Simulation summary

| crystal | space group | functional | elastic stiffness C44 [GPa] | elastic stiffness C55 [GPa] | elastic stiffness C66 [GPa] | elastic stiffness C15 [GPa] | elastic stiffness C25 [GPa] | elastic stiffness C35 [GPa] |
|---|---|---|---|---|---|---|---|---|
| Bi6ZnO16S2 | C2, #5 | r²SCAN | 29.6 | 37.1 | 20.2 | 2.3 | -0.5 | -3.4 |